Computed values

| crystal | space group | case | functional | remark | result |
|---|---|---|---|---|---|
| glassy Ga2O3 | - | O vacancy (charge +1; the missing O was bonded to 3 Ga; nearest metals Ga at 1.7 Å, Ga at 2.5 Å, Ga at 2.6 Å, Ga at 3.6 Å and Ga at 3.6 Å) | LAK on r2SCAN geometries | not checked against measurements; a learned potential made the glass; this form is never the stable one in HSE06 | rms width of the whole ESR spectrum from In, Ga and H hyperfine coupling 179.0 mT; rms EPR linewidth ΔB_rms (whole pattern, In, Ga and H hyperfine structure, top-contributing nucleus left out) 4.4 mT; effective fraction of the ~180-atom cell over which the spin is delocalised (participation ratio) 0.018 |
| MgF2(110) | - | reaction Mg(NH3)* + 2 F* → Mg vacancy + MgF2(NH3)(g) at a top Mg atom (originally bonded to 5 F), 1.58 nm² cell | r2SCAN+rVV10 | not checked against measurements | desorption energy of the volatile etch product 6.34 eV |
| amorphous HfO2 with 6.7 OH/nm² | - | reaction O-H* + HfI4 → O-HfI3* + HI at a full inhibitor layer of butanethiol (bound by BuSH + OH* → C4H9S* + H2O; 3.3 per nm²), less one molecule per cell,, in-plane cell area 1.19 nm², pressure of the gas 10 Pa | transition-state theory on HSE06-D3(BJ)//r2SCAN+rVV10 | not checked against measurements; one patch of a glass that a learned potential made; the separated products may be too high; with estimated vibrations | −kB d ln k_des/d(1/T) of the gaseous product at 250 °C 0.54 eV; log10 of the rate coefficient for desorption of the gaseous product in s⁻¹ at 250 °C 10.3 |
| non-crystalline In–Ga–Zn oxide with [In]:[Ga]:[Zn] = 1:3:2 | - | O atom (bonded to 1 In and 2 Ga; 2.56 Å from the defect) at interstitial H (charge -1; as H on metal; nearest metals In at 1.8 Å, Zn at 2.2 Å, Zn at 2.9 Å, Zn at 2.9 Å and Ga at 3.1 Å) | r²SCAN | not checked against measurements; a learned potential made the glass; usually not the lowest form at this charge; includes a lasting rearrangement of the glass; without the cell's charged background, about 0.2 eV higher per unit of positive charge; with the core hole its sign may differ | initial-state contribution to the O 1s binding energy shift from the average over O atoms in the defect-free film 0.03 eV; initial-state O 1s core-level binding energy shift relative to the same atom in the defect-free structure 0.13 eV |
| a parallel bilayer of MoS2 sliding from AbA BcB to AbA CaC stacking | - | sites lettered from the bottom, anions in capitals | r2SCAN+rVV10 | - | lattice constant (fixed at the monolayer value) 3.171 Å; change in the electrostatic potential jump, upper minus lower vacuum 108.0 mV; 2D ferroelectric polarization (half the magnitude of the out-of-plane dipole change per area on switching) 0.478 pC/m |
| Ru(CH2CHCHCH2)(ads) → Ru(CH2CHCCH2)(ads) + H(ads) on the Ru(10-15) surface | - | - | RPBE//rev-vdW-DF2 | - | forward barrier Ea,fwd, referenced to the adsorbed reactant 1.01 eV |
| AlN with an amorphous structure | - | one Ne atom, one cell's bottleneck, 4 Al/4 N ring, center 1.24 Å from nearest undisplaced glass atom, min. contact Ne–Al 1.94 Å | r2SCAN+rVV10 | a learned potential made the glass; bonds of the glass change | jump length across the barrier 3.4 Å; maximum host-atom displacement between the endpoints of the migration step 0.9 Å; ETS − E(shallower site) for that single hop at coarser settings 1.41 eV; hopping barrier for that one jump from its deeper minimum, using coarser settings 1.96 eV |
| amorphous Ta2O5 with 4.7 OH/nm² | - | reaction O-[C5H13O2Si]* + Ru(EtCp)2 → O-Ru(EtCp)* + [C5H13O2Si]EtCp (Ru(EtCp)2 = bis(ethylcyclopentadienyl)ruthenium) at a full inhibitor layer of trimethoxy(propyl)silane (bound by Si(nPr)(OMe)3 + H* → SiC5H13O2* + CH4O; 1.6 per nm²), less one molecule per cell,, in-plane cell area 1.27 nm², pressure of the gas 10 Pa | transition-state theory on ωB97M-V//r2SCAN+rVV10 | not checked against measurements; from a constrained structure, not a true saddle; one patch of a glass that a learned potential made; the slab has a lower form; with estimated vibrations | log10 of the surface reaction rate constant relative to the adsorbed state, k in s⁻¹, T = 250 °C -43.0 |
| RuTi | Pm-3m | neutral Ti vacancy, removed Ti referred to the pure element | r²SCAN | not checked against measurements | formation energy E_f 3.86 eV |
| Pca2_1 ZrO2 (011) slab in vacuum (8 cation layers) | - | c is the polar axis, positive surface N-doped and negative surface F-doped, each on 1 of its O sites per 38 Å² cell | r2SCAN+rVV10 | not checked against measurements | layer-averaged cation Bader charge (cation layer 1, numbered from the positive face of the polarisation) 2.56 e; layer-averaged cation Bader charge (cation layer 2, numbered from the positive face of the polarisation) 2.61 e; layer-averaged cation Bader charge (cation layer 3, numbered from the positive face of the polarisation) 2.65 e; layer-averaged cation Bader charge (cation layer 4, numbered from the positive face of the polarisation) 2.68 e; layer-averaged cation Bader charge (cation layer 5, numbered from the positive face of the polarisation) 2.68 e; layer-averaged cation Bader charge (cation layer 6, numbered from the positive face of the polarisation) 2.67 e |
| alpha-quartz SiO2 | P3221, trigonal | Au_i, charge +2, spin 1/2, about C2 symmetry, nucleus: O with 2 Si at 1.64 to 1.66 Å, 2.47 Å from the atom with the most spin, mean of 2 alike | HSE | the sign means little, as η is near 1 | ¹⁷O quadrupolar coupling constant CQ -4.73 MHz; asymmetry parameter η 0.90 |
| gas-phase ion-pair formation e⁻ + SnCl2(NEt2) → SnCl2⁻ + NEt2⁺ (rearranged) + e⁻ | - | - | r2SCAN-D4//ωB97X-D3(BJ) | not checked against measurements | 0 K thermochemical limit for the reaction 4.68 eV |
| H–Si(100)(2×1) with one Si–H bond per dimer atom | - | C atom (in C7H10Ru; bonded to 3 C and Ru) of the adsorbed product of the step Si-H* + Ru(EtCp)(dmpd) → Si-Ru(EtCp)* + Hdmpd (dmpd = 2,4-dimethylpentadienyl), surface coverage 0.85 nm⁻² | r2SCAN+rVV10 | the product may have lower forms | shortest C-C bond distance 1.42 Å; C-C bond length (max) 1.49 Å; r(C-Ru) 2.17 Å; Δz above the uppermost heavy atom of the adsorbate-free surface 3.7 Å |
| β-Si3N4(0001) slab capped with 6.0 NH2/nm² and 6.0 NH/nm² | - | etch step (*N)2(*NH)SiF + H2S(g) → (*N)2SiF(SH)···*NH2 (H2S adding across the Si-N back bond (to *NH)), simulation cell of 1.50 nm² | transition-state theory on rev-vdW-DF2//r2SCAN+rVV10 | r2SCAN+rVV10 missed its lab check on barriers | base-10 logarithm of the reaction rate in s⁻¹ per unoccupied site, starting from the gaseous reactant at 1 Torr and 25 °C -17.8; base-10 logarithm of the reaction rate in s⁻¹ per unoccupied site, starting from the gaseous reactant at 1 Torr and 250 °C -9.6; base-10 logarithm of the reaction rate in s⁻¹ per unoccupied site, starting from the gaseous reactant at 1 Torr and 600 °C -5.0; log10 of the rate constant in s⁻¹ for reaction from the adsorbed state at 25 °C -12.2; log10 of the rate constant in s⁻¹ for reaction from the adsorbed state at 250 °C -2.4; log10 of the rate constant in s⁻¹ for reaction from the adsorbed state at 600 °C 2.8 |
| low-density a-InGaZnO4 (ρ = 5.53 g/cm³) | - | O atom (bonded to 1 In, 1 Ga and 1 Zn; 3.97 Å from the defect) at an O vacancy holding two H (charge 0; as two H on metals; the missing O was bonded to 2 In and 1 Zn; nearest metals In at 2.0 Å, Zn at 2.1 Å, In at 2.1 Å, Zn at 3.6 Å and Zn at 3.6 Å) | HSE06 on r2SCAN geometries | such values missed their lab check; a learned potential made the glass | ¹⁷O NMR quadrupolar coupling parameter C_Q 5.67 MHz |
| rocksalt MgO with 2 Mg replaced by Be in a supercell of 16 formula units | - | one quasi-random cell, (001) film at -2% biaxial strain, space group P1, pseudocubic axes a ≤ b, single domain at 0 K and fixed strain | DFT-LDA | not checked against measurements; r2SCAN+rVV10 misses the rise in permittivity seen in real (Be,Mg)O films | ΔD/(ε0 ΔE) normal to the film between E = ±1 MV/cm 11.4; through-thickness polarization induced by a 1 MV/cm field 0.92 μC/cm²; electrostatic energy density stored at 1 MV/cm along the film normal 0.46 J/cm³ |
| one Br atom on free-standing monolayer h-BN with a single B vacancy | - | at the transition state for passing through | r2SCAN+rVV10 | within the noise | harmonic frequency of the adsorbate's 3rd highest mode (substrate held fixed) 2 cm-1 |
| polar orthorhombic (Pca21) Hf0.5Zr0.5O2 with Y on 6.25% of the cation sites and compensating vacancies on 1.56% of the O sites | - | clamped to the polar phase's (001) plane at +2% biaxial strain, in its own lowest orientation, one quasi-random Hf15Zr15Y2O63 cell | r2SCAN+rVV10 | - | effective coordination number of oxygen 3.3; average bond length lav of O 2.148 Å |
| Cu(111) (clean surface) | - | trichloro(cyclopentadienyl)hafnium adsorbed on a full inhibitor layer of butanethiol (bound by BuSH → C4H9S* + ½ H2; 6.1 per nm²), in-plane cell area 1.48 nm², pressure of the gas 10 Pa | transition-state theory on optB88-vdW//r2SCAN+rVV10 | not checked against measurements; with estimated vibrations | log10 of the fractional coverage of physisorbed or chemisorbed intact molecules in equilibrium with the gas at 250 °C, not counting reactions -9.6 |
| isolated neutral Be–Ba atom pair | - | most stable electronic state found, E = 0 for the dissociated atoms | scalar-relativistic CCSD(T) | not checked against measurements; less sure, as one determinant describes the pair poorly | interaction energy at a separation of 2 Å 2.961 eV |
| gaseous Ag(CNMe)⁺ | - | singlet, cation of: (methyl isocyanide)silver | ωB97X-D3(BJ) | - | net Hirshfeld charge on the Ag atom 0.69 e; Hirshfeld charge on the methyl isocyanide ligand 0.31 e |
| a free-standing (100) film of 6 cation layers cut from antipolar orthorhombic (Pbca) Hf0.5Zr0.5O2 | - | indexed on a 10.0 × 5.2 × 5.1 Å cell, Hf and Zr in alternate planes, at +3% biaxial strain, bare | HSE06 on r2SCAN+rVV10 geometries | not checked against measurements | surface energy γ (mean of both faces, relative to the equally strained crystal) 1.64 J/m2; energy with respect to strain-free monoclinic bulk (P21/c) 619.5 meV per cation; energy of the bulk counterpart under the same strain above the strain-free bulk P21/c phase 139.0 meV per cation; unsigned vacuum potential jump ΔV_vac between opposite faces 0.00 eV |
| V | Im-3m, cubic | O bound to a monovacancy, O in 5-fold V coordination | RPBE on rescaled r2SCAN geometries | not checked against measurements; run without spin, though r2SCAN would give the crystal moments | Eb of interstitial O to the vacancy (no ZPE, Eb > 0 for attraction) 0.47 eV; zero-point-corrected vacancy binding energy E_bind of interstitial O (ZPE from r2SCAN, positive when binding is favorable) 0.47 eV |
| amorphous TiO2 with 4.1 OH/nm² | - | reaction O-H* + Ru(EtCp)2 → O-Ru(EtCp)* + EtCpH (Ru(EtCp)2 = bis(ethylcyclopentadienyl)ruthenium) at a full inhibitor layer of 3-hexyne (bound by hexyne + H* → C6H11*; 2.7 per nm²), A = 1.46 nm² per cell | rev-vdW-DF2//r2SCAN+rVV10 | not checked against measurements; one patch of a glass that a learned potential made | reaction energy from the separated reactants to the adsorbed products 2.36 eV |
| the gas-phase dissociative electron attachment e⁻ + InF(NH2)2 → In(NH2)2 + F⁻ | - | - | B2GP-PLYP-D3(BJ)//ωB97X-D3(BJ) | not checked against measurements | 0 K thermochemical limit for the reaction 1.50 eV |
| Cl_Se in freestanding 1L WSe2 (2H phase, biaxial strain ε = +2%) | - | - | HSE | depends on the cell's size; not checked against measurements | neutral-state formation energy with gaseous Cl2 and solid selenium as the reference phases 1.46 eV |
| the fcc Cu(111) / ThSi2-type LaSi2(100) junction | - | listed from the bottom up, matched at 22:2 surface cells, strained by up to 2.5%, each crystal's close-packed rows turned from the last one's by 12° | PBEsol + Landauer transport | the same calculation in r2SCAN missed its lab check on sharp joins of pure metals; an idealized interface | specific resistance 1.42 fΩ m²; average reflection probability R for electrons incident from the lower Cu side 68.4 %; R̄ (incident from the upper LaSi2) 31.5 %; Landauer conductance per unit area 0.3526 ×10¹⁵ S/m² |
| H interstitial in 1:4:1 (In:Ga:Zn) amorphous In-Ga-Zn oxide | - | charge: -1, H–In bonds: 1.73 Å and 2.36 Å, nearest O to H: 2.57 Å | r²SCAN | a learned potential made the glass; this method's wavenumbers just missed their lab check | highest H vibrational frequency in the harmonic approximation 1715 cm-1; H Bader charge -0.38 e |
| β-ZrF4(100) surface | - | reaction Zr(NH2)4* → Zr vacancy + Zr(NH2)4(g) at a top Zr atom (originally bonded to 6 F), surface area of 1.54 nm² per cell | r2SCAN+rVV10 | not checked against measurements; a state may be metastable | desorption energy of the volatile etch product 4.62 eV |
| C at the grain boundary of a Σ7 (321)[-111] symmetric tilt bicrystal of bcc Mo | - | interstitial segregant, 1.08 atoms/nm² of boundary | PBEsol + Landauer transport | the same calculation in r2SCAN missed its lab check on pure metals' clean boundaries; may not be converged | added area-specific resistance vs. the undoped boundary -0.002 fΩ m²; specific resistance 0.736 fΩ m²; average electron reflection coefficient 47.6 %; Landauer conductance per unit area 0.6461 ×10¹⁵ S/m² |
| ligand-exchange pathway from SiH2Cl2 + Zn(C2H5)2 to SiHCl2CH2CH3 + ZnH(C2H5) in the gas phase | - | - | ωB97X-D3(BJ) | - | singlet TS entropy relative to isolated reactants (T = 298 K, p = 1 bar) -187.5 J/(mol K); zero-point energy correction to the activation enthalpy from separated reactants (singlet pathway) 3.9 kJ/mol |
| isolated neutral Al–Y atom pair | - | most stable electronic state found within the spin-unrestricted approach | scalar-relativistic r2SCAN | - | twice the total spin projection (2S_z) at 1.8 Å 0.00; twice the total spin projection (2S_z) at 2 Å 2; twice the total spin projection (2S_z) at 2.2 Å 2 |